Simulation summary

- CrCo5Al4 (space group P4/mmm, #123): r2SCAN (remark: metallic, and in good metals electrons carry most of the heat) bulk over shear modulus 1.59, longitudinal sound speed 7.38 km/s, transverse sound speed 4.32 km/s, mean sound speed 4.79 km/s, Debye temperature 634 K, minimum lattice thermal conductivity 1.8 W/(m K)
- Sc2MgAu2Zn2Al (space group P-4m2, #115): r2SCAN (remark: metallic, and in good metals electrons carry most of the heat) bulk over shear modulus 2.48, longitudinal sound speed 4.42 km/s, transverse sound speed 2.26 km/s, mean sound speed 2.53 km/s, Debye temperature 292 K, minimum lattice thermal conductivity 0.74 W/(m K)
- Tm3Co2Ge4 (space group C2/m, #12): r2SCAN (remark: metallic, and in good metals electrons carry most of the heat) bulk over shear modulus 1.68, longitudinal sound speed 4.47 km/s, transverse sound speed 2.58 km/s, mean sound speed 2.86 km/s, Debye temperature 325 K, minimum lattice thermal conductivity 0.78 W/(m K)
- La3Al5O12 (space group Ia-3d): r2SCAN bulk over shear modulus 1.82, longitudinal sound speed 7.59 km/s, transverse sound speed 4.28 km/s, mean sound speed 4.76 km/s, Debye temperature 620 K, minimum lattice thermal conductivity 1.7 W/(m K)
- Mn3Pt4Cu (space group Pmmm, #47): r2SCAN (remark: metallic, and in good metals electrons carry most of the heat) bulk over shear modulus 2.18, longitudinal sound speed 4.57 km/s, transverse sound speed 2.44 km/s, mean sound speed 2.72 km/s, Debye temperature 333 K, minimum lattice thermal conductivity 0.89 W/(m K)
- SrFe2(P2O7)2 (space group P-1, #2): r2SCAN+U bulk over shear modulus 1.68, longitudinal sound speed 6.23 km/s, transverse sound speed 3.59 km/s, mean sound speed 3.99 km/s, Debye temperature 515 K, minimum lattice thermal conductivity 1.4 W/(m K)
- LaPd2Al8 (space group C2/m, #12): r2SCAN (remark: metallic, and in good metals electrons carry most of the heat) bulk over shear modulus 1.67, longitudinal sound speed 6.18 km/s, transverse sound speed 3.57 km/s, mean sound speed 3.96 km/s, Debye temperature 451 K, minimum lattice thermal conductivity 1.1 W/(m K)
- LaSb3O9 (space group Cmcm): r2SCAN bulk over shear modulus 2.43, longitudinal sound speed 6.10 km/s, transverse sound speed 3.15 km/s, mean sound speed 3.52 km/s, Debye temperature 443 K, minimum lattice thermal conductivity 1.2 W/(m K)
- La2Rh3Ir2B4 (space group Fmmm, #69): r2SCAN (remark: metallic, and in good metals electrons carry most of the heat) bulk over shear modulus 1.96, longitudinal sound speed 5.56 km/s, transverse sound speed 3.07 km/s, mean sound speed 3.42 km/s, Debye temperature 418 K, minimum lattice thermal conductivity 1.1 W/(m K)
- Nd6Pd13Zn4 (space group Im-3m, #229): r2SCAN (remark: metallic, and in good metals electrons carry most of the heat) bulk over shear modulus 2.58, longitudinal sound speed 4.28 km/s, transverse sound speed 2.16 km/s, mean sound speed 2.43 km/s, Debye temperature 269 K, minimum lattice thermal conductivity 0.67 W/(m K)
- ErZnIn (space group P63/mmc, #194): r2SCAN (remark: metallic, and in good metals electrons carry most of the heat) bulk over shear modulus 1.48, longitudinal sound speed 4.00 km/s, transverse sound speed 2.38 km/s, mean sound speed 2.64 km/s, Debye temperature 281 K, minimum lattice thermal conductivity 0.62 W/(m K)
- Ca3MoN3 (space group P63/m): r2SCAN (remark: metallic, and in good metals electrons carry most of the heat) bulk over shear modulus 1.85, longitudinal sound speed 5.01 km/s, transverse sound speed 2.81 km/s, mean sound speed 3.13 km/s, Debye temperature 358 K, minimum lattice thermal conductivity 0.87 W/(m K)
- Ta5Nb4Ru (space group P4/mmm): r2SCAN (remark: metallic, and in good metals electrons carry most of the heat) bulk over shear modulus 3.49, longitudinal sound speed 4.64 km/s, transverse sound speed 2.11 km/s, mean sound speed 2.38 km/s, Debye temperature 273 K, minimum lattice thermal conductivity 0.73 W/(m K)
- Ca3Cu2Zn2Si4 (space group Immm, #71): r2SCAN (remark: metallic, and in good metals electrons carry most of the heat) bulk over shear modulus 1.57, longitudinal sound speed 5.89 km/s, transverse sound speed 3.46 km/s, mean sound speed 3.83 km/s, Debye temperature 430 K, minimum lattice thermal conductivity 1.0 W/(m K)
- CaCu3Sn4O12 (space group Im-3, #204): r2SCAN bulk over shear modulus 2.11, longitudinal sound speed 7.05 km/s, transverse sound speed 3.80 km/s, mean sound speed 4.24 km/s, Debye temperature 564 K, minimum lattice thermal conductivity 1.6 W/(m K)
- Ca2MgTeO6 (space group C2/m, #12): r2SCAN bulk over shear modulus 1.90, longitudinal sound speed 7.13 km/s, transverse sound speed 3.97 km/s, mean sound speed 4.42 km/s, Debye temperature 580 K, minimum lattice thermal conductivity 1.6 W/(m K)
- LaRh3Pt2 (space group P6/mmm): r2SCAN (remark: metallic, and in good metals electrons carry most of the heat) bulk over shear modulus 2.33, longitudinal sound speed 4.79 km/s, transverse sound speed 2.50 km/s, mean sound speed 2.80 km/s, Debye temperature 319 K, minimum lattice thermal conductivity 0.80 W/(m K)
- C14H13PS (space group P21, #4): r2SCAN+rVV10 bulk over shear modulus 2.06, longitudinal sound speed 3.50 km/s, transverse sound speed 1.90 km/s, mean sound speed 2.12 km/s, Debye temperature 291 K, minimum lattice thermal conductivity 0.87 W/(m K)
- LaCoGa5 (space group P4/mmm, #123): r2SCAN (remark: metallic, and in good metals electrons carry most of the heat) bulk over shear modulus 1.52, longitudinal sound speed 4.77 km/s, transverse sound speed 2.83 km/s, mean sound speed 3.13 km/s, Debye temperature 352 K, minimum lattice thermal conductivity 0.83 W/(m K)
- MoRhSi (space group Pnma): r2SCAN (remark: metallic, and in good metals electrons carry most of the heat) bulk over shear modulus 2.12, longitudinal sound speed 6.71 km/s, transverse sound speed 3.61 km/s, mean sound speed 4.03 km/s, Debye temperature 499 K, minimum lattice thermal conductivity 1.3 W/(m K)
- Ba5Si2N6 (space group P212121, #19): r2SCAN bulk over shear modulus 2.62, longitudinal sound speed 4.29 km/s, transverse sound speed 2.16 km/s, mean sound speed 2.42 km/s, Debye temperature 270 K, minimum lattice thermal conductivity 0.68 W/(m K)
- LiSrPO4 (space group P61, #169): r2SCAN bulk over shear modulus 1.75, longitudinal sound speed 6.09 km/s, transverse sound speed 3.47 km/s, mean sound speed 3.86 km/s, Debye temperature 493 K, minimum lattice thermal conductivity 1.3 W/(m K)
- Ti2PtZn2 (space group I4/mmm, #139): r2SCAN (remark: metallic, and in good metals electrons carry most of the heat) bulk over shear modulus 1.72, longitudinal sound speed 5.14 km/s, transverse sound speed 2.94 km/s, mean sound speed 3.27 km/s, Debye temperature 394 K, minimum lattice thermal conductivity 1.0 W/(m K)
- FeSbS (space group P21/c, #14): r2SCAN bulk over shear modulus 1.22, longitudinal sound speed 6.17 km/s, transverse sound speed 3.86 km/s, mean sound speed 4.25 km/s, Debye temperature 497 K, minimum lattice thermal conductivity 1.2 W/(m K)
- MgZrPt2Sb2 (space group I-42d, #122): r2SCAN bulk over shear modulus 2.14, longitudinal sound speed 4.52 km/s, transverse sound speed 2.42 km/s, mean sound speed 2.70 km/s, Debye temperature 290 K, minimum lattice thermal conductivity 0.68 W/(m K)
- Zr4Ag3 (space group I4/mmm, #139): r2SCAN (remark: metallic, and in good metals electrons carry most of the heat) bulk over shear modulus 2.62, longitudinal sound speed 4.61 km/s, transverse sound speed 2.32 km/s, mean sound speed 2.60 km/s, Debye temperature 282 K, minimum lattice thermal conductivity 0.68 W/(m K)
- Li2CeN2 (space group P-3m1, #164): r2SCAN bulk over shear modulus 1.74, longitudinal sound speed 6.45 km/s, transverse sound speed 3.68 km/s, mean sound speed 4.09 km/s, Debye temperature 531 K, minimum lattice thermal conductivity 1.5 W/(m K)
- InS (space group C2/m): r2SCAN+rVV10 bulk over shear modulus 1.76, longitudinal sound speed 3.48 km/s, transverse sound speed 1.98 km/s, mean sound speed 2.20 km/s, Debye temperature 229 K, minimum lattice thermal conductivity 0.51 W/(m K)
- CaMg3SiN4 (space group I41/a, #88): r2SCAN bulk over shear modulus 1.69, longitudinal sound speed 8.76 km/s, transverse sound speed 5.04 km/s, mean sound speed 5.59 km/s, Debye temperature 726 K, minimum lattice thermal conductivity 2.0 W/(m K)
- ordered SnTe0.25Se0.75 (space group Pm, #6): r2SCAN+rVV10 bulk over shear modulus 1.85, longitudinal sound speed 3.31 km/s, transverse sound speed 1.85 km/s, mean sound speed 2.06 km/s, Debye temperature 202 K, minimum lattice thermal conductivity 0.42 W/(m K)
- Sr2InO3F (space group P4/nmm, #129): r2SCAN bulk over shear modulus 2.83, longitudinal sound speed 5.26 km/s, transverse sound speed 2.58 km/s, mean sound speed 2.89 km/s, Debye temperature 344 K, minimum lattice thermal conductivity 0.92 W/(m K)
- La3Pt4Cu2 (space group C2/m, #12): r2SCAN (remark: metallic, and in good metals electrons carry most of the heat) bulk over shear modulus 5.52, longitudinal sound speed 3.37 km/s, transverse sound speed 1.29 km/s, mean sound speed 1.46 km/s, Debye temperature 155 K, minimum lattice thermal conductivity 0.42 W/(m K)